First-principles data

Compound & Space group & System & Method & Remark & Result \\
\hline
CdZnGeO4 & Cm, monoclinic & - & r2SCAN & - & unit-cell parameter a 17.03 Å; cell parameter along the b axis 3.205 Å; cell parameter along the c axis 6.077 Å \\
TiSn3S7Se & R3m, rhombohedral & Cl_{S} (site 3 of 3), 1 in every 14 substituted & LDA & - & substitution energy -0.99 eV \\
D022 TaAl3 & I4/mmm & Pd substituting for Ta, 1 in 9 & r2SCAN & - & substitution energy 0.44 eV \\
intermetallic Pu3Al & P4mm, tetragonal & - & rVV10 & - & DOS within ~0.4 eV of EF 2.339 states/eV per atom; max. atomic spin moment ms 3.645 μB \\
MgAg2GeO4(1 0 0) surface & I-4, tetragonal & 10.0 Å thick layer & r2SCAN & - & electron affinity 5.24 eV \\
CsRbSn2O3 (cesium rubidium tin oxide) & R-3m, rhombohedral & V_{Rb}^{×}, supercell size: 28 atoms, reference: pure elements & PET-OMat-S (machine-learned potential) & - & ΔEf 1.96 eV \\
Ti3Pt2NiGe3 & Imm2 & (010) surface, 12.3 Å film & HSE06 & - & electron affinity 4.09 eV \\
Y2CoAl4Ge2 (yttrium cobalt aluminum germanide) & - & slab model of the (001) surface, ~10 Å thick, indexed on the ordered crystal's axes, outermost Y replaced by Sc & AM05 & - & DOS within ~0.2 eV of EF 0.593 states/eV per atom \\
intermetallic Sc3Ir2Ga3 & P31m, trigonal & - & r2SCAN & - & unit-cell parameter a 7.009 Å; cell parameter along the c axis 3.353 Å \\
intermetallic Pt2Cu3Al2 & R3m, rhombohedral & - & PBEsol & - & DOS within ~0.2 eV of EF 0.437 states/eV per atom \\
intermetallic CrPtPd6 & P4/mmm, tetragonal & Ag_{Pt}, 1 in every 4 substituted & PBEsol & - & substitution energy 0.04 eV \\
intermetallic Ba2Zn4In3Sn & P-4m2, tetragonal & - & HSE12 & - & DOS within ~0.4 eV of EF 0.329 states/eV per atom \\
Sc8C3NS3 & R-3m, rhombohedral & In_{Sc} (6-fold site), 1 in every 16 substituted & r2SCAN & - & substitution energy 4.01 eV \\
Sr2HfTe4 (strontium hafnium telluride) & Pbam, orthorhombic & V_{Te}^{×} (5-fold site), supercell size: 28 atoms, reference: pure elements & r2SCAN & - & ΔEf 3.55 eV \\
In3Al2AsSb4 & I-4m2, tetragonal & Se_{As}, 1 in every 5 substituted & vdW-DF3-opt1 & - & theoretical gap between the highest occupied and lowest unoccupied levels 0.000 eV \\
intermetallic K2AgBi & Cmcm, orthorhombic & - & WC & - & theoretical maximum bandgap in the neighbourhood of the Fermi energy 0.756 eV; theoretical gap between the highest occupied and lowest unoccupied levels 0.756 eV \\
CdHgSSe & P3m1, trigonal & P_{S} (next to 4 Cd), 1 in every 9 substituted & r2SCAN & - & unit-cell parameter a 4.254 Å; cell parameter along the c axis 21.00 Å; average bond length at the dopant site (4 nearest neighbors) 2.510 Å; relative change in mean atomic volume -0.019 % \\
cubic Pu3Ga & - & - & r2SCAN & not the ground state & net magnetic moment μ 4.39 μB per atom \\
RbKMg2H6 (rubidium potassium magnesium hydride) & P4/mmm, tetragonal & Cs_{K}, 1 in every 4 substituted & HSE06 & - & theoretical maximum bandgap in the neighbourhood of the Fermi energy 3.283 eV; theoretical gap between the highest occupied and lowest unoccupied levels 3.283 eV \\
Cu8Si & I4/mmm & (100) surface, 11.3 Å film & r2SCAN & - & surface energy γ 1.72 J m-2 \\
monoclinic indium niobate & - & Na_{In}, 1 in every 4 substituted & r2SCAN & - & unit-cell parameter a 4.883 Å; cell parameter along the b axis 5.893 Å; cell parameter along the c axis 5.197 Å; average bond length at the dopant site (6 nearest neighbors) 2.299 Å; relative change in mean atomic volume 2.995 % \\
SnGe6 (tin germanide) & P-1, triclinic & V_{Ge}^{×} (site 4 of 6), 28-atom supercell & PBEsol & - & largest displacement of a host atom 2.051 Å \\
intermetallic HfAu5 & Cmmm, orthorhombic & - & PET-OMat-S (machine-learned potential) & - & average volume per atom 18.4 Å³/atom \\
intermetallic Ca3CoIn3Sn2 & P-62m, hexagonal & - & r2SCAN & - & unit-cell parameter a 8.045 Å; cell parameter along the c axis 3.945 Å \\
La3Pt2NiIn3 & P31m & neutral In vacancy, 27-atom cell, from the pure elements & PBEsol & - & ΔEf 1.89 eV \\
wurtzite cadmium selenide & - & Ti_{Cd}, with 25% titanium & PBEsol+DMFT & - & max. long-lived d moment (PM state) 1.944 μB; largest instantaneous d-shell moment m_inst 2.115 μB \\
CoNiInSb (cobalt nickel indium antimonide) & Pmma, orthorhombic & Co_{Sb}^{×}, supercell size: 32 atoms, reference: pure elements & HSE06 & doubtful: it includes the strain energy of another functional's geometry & ΔEf 1.38 eV \\
ε-titanium monoxide & - & Na_{Ti} (6-fold site), 1 in every 18 substituted & SevenNet-l3i5 (machine-learned potential) & - & substitution energy 1.20 eV \\
manganese(II) fluorosulfate (MnS2O6F2) & P-3, trigonal & Cu_{i}^{×}, supercell size: 33 atoms, reference: pure elements & GAM & doubtful: it includes the strain energy of another functional's geometry & ΔEf 2.32 eV \\
Ag5In3 & Cmmm & Cd substituting for In (next to 8 Ag and 4 In), 1 in 12 & HSE06 & - & DOS within ~0.4 eV of EF 0.255 states/eV per atom \\
ScSiSe3 & R-3, rhombohedral & 2D form, 4-layer slab & HSE12 & - & ionization energy 6.89 eV \\
HfTeH2(11-20) surface & R3m, rhombohedral & 10.6 Å thick layer & PBEsol & - & electron affinity 3.77 eV \\